Simulation summary

Task: estimate the HSE06 result for an interface-adjacent O vacancy for o-Hf0.5Zr0.5O2(100) on a-SiO2 (0.3 Å into the orthorhombic Hf0.5Zr0.5O2 from interface 2, at a site bonded to 1 Hf + 1 Si + 1 Zr) (remark: one site in one model; this method missed its lab check).
Answer: vertical level above valence band of orthorhombic Hf0.5Zr0.5O2 (charge -1 to 0) 4.01 eV, relaxation energy after the vertical transition from charge -1 to 0 1.09 eV and ΔQ (0/-1) 3.1 amu^½ Å